{"formula": "BaZr5N7", "sg": "Cmcm", "xc": "r2SCAN", "interband part of Im ε(ω) at a photon energy of 0.5 eV": 10, "interband part of Im ε(ω) at a photon energy of 0.75 eV": 11, "interband part of Im ε(ω) at a photon energy of 1 eV": 12, "interband part of Im ε(ω) at a photon energy of 1.25 eV": 2.9, "interband part of Im ε(ω) at a photon energy of 1.5 eV": 1.5, "interband part of Im ε(ω) at a photon energy of 2 eV": 0.95}
{"formula": "barium copper silicide (BaCu2Si2)", "sg": "Cmcm, no. 63", "xc": "r2SCAN", "interband part of Im ε(ω) at a photon energy of 0.5 eV": 29, "interband part of Im ε(ω) at a photon energy of 0.75 eV": 15, "interband part of Im ε(ω) at a photon energy of 1 eV": 13, "interband part of Im ε(ω) at a photon energy of 1.25 eV": 13, "interband part of Im ε(ω) at a photon energy of 1.5 eV": 19, "interband part of Im ε(ω) at a photon energy of 2 eV": 14}
{"formula": "MgZrPd2Cu2Al2", "sg": "P-4m2, no. 115", "xc": "r2SCAN", "interband part of Im ε(ω) at a photon energy of 3 eV": 13, "interband part of Im ε(ω) at a photon energy of 5 eV": 8.2}
{"formula": "YZn17Al intermetallic", "sg": "R3m, no. 160", "xc": "r2SCAN", "interband part of Im ε(ω) at a photon energy of 3 eV": 16, "interband part of Im ε(ω) at a photon energy of 5 eV": 3.6}